{"compound": "rhombohedral Na6IrO6", "space_group": "R-3", "method": "r2SCAN", "cohesive energy with SOC [eV per atom]": 3.75}